{"compound": "HgMnO3", "space_group": "Pm-3m", "system": "Ag substituting for Hg, 25% Ag", "method": "DFT (PBEsol)", "remark": "doubtful", "density of states N(E) averaged over approximately EF ± 0.4 eV [states/eV per atom]": 0.494, "spin polarization near EF [%]": 64.69}